{"formula": "low-density non-crystalline InGaZnO₄ (mass density 4.75 g/cm³)", "case": "In atom (with a share of the trapped electrons; neighbours O at 2.15, 2.18 and 2.19 Å; nearest metal Ga at 2.77 Å; 1.6 Å from the defect) at an O vacancy (charge 0; the missing O was bonded to 1 In and 1 Ga; nearest metals In at 1.6 Å, Ga at 1.6 Å, In at 3.2 Å, Zn at 3.6 Å and Ga at 3.8 Å)", "xc": "r2SCAN", "remark": "a learned potential made the glass", "Δns in the atomic sphere relative to the same atom without the defect": 0.11}